Q: What does CCSD(T) with measured sublimation enthalpies give for the reaction NiCp(NO)(g) + 5 HCOOH(g) → Ni(s) + 10 CO(g) + 15/2 H2(g) + NO(g)?
A: The reaction enthalpy at 298 K is 7.34 eV.

Q: What does r2SCAN on HSE06 geometries give for Zr incorporated on the Si sublattice paired with K in an interstitial position in low quartz (SiO₂) (charge 0, spin 1/2, about C1 symmetry, nucleus: O with 1 Si at 1.58 Å, 1 Zr at 2.03 Å and 1 K at 2.65 Å, 2.03 Å from the atom with the most spin) (remark: this charge is never the stable one)?
A: The quadrupole coupling eQVzz/h of ¹⁷O is -2.68 MHz and the net spin on the atom (in its Voronoi cell) is 0.054 electrons.

Q: What does optB88-vdW on rev-vdW-DF2 geometries give for an ordered monolayer of the phosphonic acid C6H7O3P (R-PO(OH)2 → RPO3* + H2, R = phenyl) on bare Al(111) (4.84 molecules per nm², 2 per cell) (remark: not checked against measurements; a thicker slab binds a little more weakly; the molecules pull a cation off the surface, and may etch it)?
A: The reaction energy per molecule (from the uncoated surface and the gas, negative if favourable) is -4.80 eV.

Task: estimate the PBEsol on HSE06 geometries result for Al on C's site next to interstitial C in C (space group Fd-3m) (charge -2, spin 1/2, about Cs symmetry, nucleus: C with 4 C at 1.50 to 1.56 Å, 2.17 Å from the atom with the most spin, mean of 2 alike).
Answer: isotropic ¹³C hyperfine coupling a 40.6 MHz, axial ¹³C hyperfine coupling b (A∥ = a + 2b) 3.28 MHz and net spin on the atom (in its Voronoi cell) 0.033 electrons